Crystal; Symmetry; Method; Result
BaAgInTe3 (barium silver indium telluride); P21/m; r²SCAN+rVV10; "calculated direct band gap 0.61 eV; calculated Eg^SOC 0.46 eV"
Ag3VF8; C222; HSE06; calculated direct band gap 0.37 eV
Ca2ZnPN; P21/m; HSE06; "calculated direct band gap 2.14 eV; calculated Eg^SOC 1.68 eV"
K3Sc3HfS8; R-3m; r2SCAN; "calculated direct band gap 1.92 eV; calculated Eg^SOC 1.88 eV"
Nb2Sb2S7; Imm2; HSE06; "calculated direct band gap 1.03 eV; calculated Eg^SOC 0.79 eV; calculated SOC-corrected minimum direct gap 0.99 eV"
CeSe2I2; C2/m; HSE06; "calculated direct band gap 1.55 eV; calculated Eg^SOC 1.39 eV; calculated SOC-corrected minimum direct gap 1.42 eV"
LiAg2AsO4; I-4; r2SCAN; calculated direct band gap 1.39 eV
Sr2LaTaO6 (strontium lanthanum tantalum oxide); C2/m; HSE06; "calculated direct band gap 5.44 eV; calculated Eg^SOC 5.11 eV; calculated SOC-corrected minimum direct gap 5.36 eV"
La5AcN6 (lanthanum actinium nitride); C2/m; HSE06; "calculated direct band gap 0.72 eV; calculated Eg^SOC 0.56 eV; calculated SOC-corrected minimum direct gap 0.56 eV"
Na2CdSnO4 (sodium cadmium tin oxide); P2/m; HSE06; "calculated direct band gap 2.83 eV; calculated Eg^SOC 2.81 eV; calculated SOC-corrected minimum direct gap 2.83 eV"
Ca3Sb2 (calcium antimonide); Pnma; r²SCAN+rVV10; "calculated direct band gap 1.21 eV; calculated Eg^SOC 0.90 eV"
CrTiF6 (chromium titanium fluoride); P-1; HSE06; calculated direct band gap 2.74 eV